Simulation summary

The point defect Ir_{Al} in alpha-Al2O3 (space group No. 167) (charge -3, spin 1/2, about C1 symmetry, nucleus: O with 4 Al at 1.84 to 2.02 Å, 2.76 Å from the atom with the most spin) was studied in HSE06 (remark: this charge is never the stable one), where its atomic p spin population ρ_p (PAW sphere) equals 0.043 electrons. Within HSE06, Al on Ga's site next to Zn on Ga's site in β-Ga2O3 (space group C2/m) (charge +1, spin 1, on the Ga site with 4 O at a mean 1.84 Å and the Ga site with 6 O at a mean 2.00 Å, about C1 symmetry, nucleus: O with 2 Ga at 1.91 to 2.02 Å and 1 Zn at 2.00 Å, 3.13 Å from the atom with the most spin) is found to have an atomic p spin population ρ_p (PAW sphere) of 0.581 electrons. Within HSE06, Ag on Al's site in wurtzite AlN (space group P63mc) (charge -1, spin 1/2, about C3v symmetry, nucleus: N with 3 Al at 1.86 to 1.87 Å and 1 Ag at 2.14 Å, with the most spin) is found to have an atomic p spin population ρ_p (PAW sphere) of 0.252 electrons. The (H_{i}–N_{O}) defect complex in polar orthorhombic HfO2 (space group No. 29) (charge -1, spin 1/2, on the O site with 3 Hf at a mean 2.10 Å, about C1 symmetry, nucleus: O with 3 Hf at 2.02 to 2.18 Å, 3.59 Å from the atom with the most spin) was studied in HSE06 (remark: this charge is never the stable one; the electron may be partly the host's own), where its atomic p spin population ρ_p (PAW sphere) equals 0.019 electrons. The (N_{O}–La_{Zr}) defect complex in monoclinic ZrO2 (charge +1, spin 1/2, on the O site with 3 Zr at a mean 2.09 Å, about C1 symmetry, nucleus: N with 1 O at 1.38 Å, 2 Zr at 2.18 to 2.31 Å and 1 La at 2.94 Å, part of the defect and with the most spin) was studied in HSE06, where its atomic p spin population ρ_p (PAW sphere) equals 0.516 electrons. The point defect Cu_{Hf} in zircon-type HfSiO4 (charge +1, spin 2, about C1 symmetry, nucleus: O with 1 Si at 1.71 Å and 1 Hf at 2.39 Å, 2.45 Å from the atom with the most spin) was studied in HSE06 (remark: a lower, rearranged state exists), where its atomic p spin population ρ_p (PAW sphere) equals 0.693 electrons. Within HSE06, the (Na_{i}–Al_{Si}) defect complex in alpha-quartz SiO2 (charge -1, spin 1/2, about C1 symmetry, nucleus: O with 2 Si at 1.60 to 1.61 Å, 3.83 Å from the atom with the most spin) (remark: this charge is never the stable one) is found to have an atomic p spin population ρ_p (PAW sphere) of 0.003 electrons. Within HSE06, the (Al_{Hf}–Al_{Hf}) defect complex in ordered Hf0.5Zr0.5O2 (space group No. 7) (polar orthorhombic phase, Hf and Zr in alternate (001) planes, charge -1, spin 1/2, about C1 symmetry, nucleus: O with 1 Al at 2.03 Å, 1 Hf at 2.05 Å, 1 Zr at 2.18 Å and 1 O at 2.24 Å, 2.24 Å from the atom with the most spin) (remark: this charge is never the stable one) is found to have an atomic p spin population ρ_p (PAW sphere) of 0.201 electrons. The point defect Ir_{i} in GaN (charge +2, spin 1/2, about Cs symmetry, nucleus: N with 4 Ga at 1.89 to 1.95 Å, 4.05 Å from the atom with the most spin) was studied in HSE06 (remark: this charge is never the stable one), where its atomic p spin population ρ_p (PAW sphere) equals 0.028 electrons. Within HSE06, Ti on Mg's site next to a vacancy of O in MgO (space group Fm-3m) (charge -1, spin 3/2, about C4v symmetry, nucleus: O with 6 Mg at 2.06 to 2.15 Å, 3.57 Å from the atom with the most spin, mean of 4 alike) is found to have an atomic p spin population ρ_p (PAW sphere) of 0.011 electrons.